Calculated properties

Calculations on Y$_{2}$O$_{2}$S (yttrium oxysulfide) [P6$_{3}$/mmc, No. 194] with r²SCAN yield a total magnetic moment per atom of 0.0 μB per atom.
Calculations on FrRu2P2 [P4/nmm] with r²SCAN yield a rigidity modulus of 23 GPa and a Young modulus of 60 GPa.
With HSE06+MBD-FI (on r²SCAN+rVV10's structures), we obtain for HfTaSe$_{4}$ [P2/m, No. 10] (scheme: MBD-FI, parts: layers) an exfoliation energy at the HSE06+MBD-FI level of 18.4 meV/Å².
Calculations on Ba$_{8}$Bi$_{8}$AtCl$_{39}$ [P1, No. 1] with HSEsol yield a total magnetic moment per atom of 0.0 μB per atom.
Calculations on the (02$\bar{2}$1) face of Li$_{3}$Ga$_{5}$N$_{6}$ [R3m, No. 160] with r²SCAN (remark: may be polar) yield a surface energy of 1.5 J/m².
Calculations on the (001) face of Y$_{2}$Pd [Pnma, No. 62] with PBEsol yield an E$_{vac}$ − E$_{F}$ of 2.9 eV.
With r²SCAN, for its lowest face, we obtain for SrRuO4 [I41/a] a γ$_{s}$ of 0.44 J/m² and an E$_{vac}$ − E$_{VBM}$ for this surface of 5.36 eV.
Calculations on Zn$_{3}$BeSe$_{4}$ [I$\bar{4}$2m, No. 121] with r²SCAN+rVV10 yield an enthalpy of formation of -0.8 eV per atom.
Calculations on Sr$_{7}$O(AsO$_{4}$)$_{4}$ [R$\bar{3}$m, No. 166] with r²SCAN yield an atomic volume of 16 A^3/atom.
With r²SCAN, we obtain for AgCu2TaTe2S2 [P222] a theoretical density of 5.95 g/cm³, a ΔE vs. competing phases of 30 meV/atom and a cohesive energy of 4.13 eV per atom.
With HSE06, we obtain for LiCu$_{5}$As$_{2}$S$_{8}$ [Pm, No. 6] a computed minimum direct energy gap of 1.15 eV and a computed energy gap including spin-orbit interaction of 1.14 eV.
Calculations on La4MgRu9Rh6As48 [R-3] with r²SCAN yield a total magnetic moment per atom of 0.0 μB per atom.